Calculated properties

Formula	Case	Method	Remark	Result
dielectric stack of HfO2 on nitrided SiO2 on the (001) surface of silicon	O atom (bonded to 1 Si at 1.60 Å and 1 Hf at 1.95 Å with an angle of 130°; 0.8 Å into the amorphous SiO2 from the SiO2/HfO2 interface nearest the channel's lower face) in a stack	r²SCAN ΔSCF on HSE06 geometries	atoms' shifts narrowly missed their lab check; one small model of the interface	O 1s core-electron binding-energy shift ΔEb against the interior average of the amorphous SiO2 on the top face of the channel -0.84 eV
MoCl5 adsorbed on bare Ir(111)	coverage 0.98 per nm², intact	rev-vdW-DF2	the same calculation in r2SCAN+rVV10 missed its lab check	E_ads (negative for stable adsorption) -3.60 eV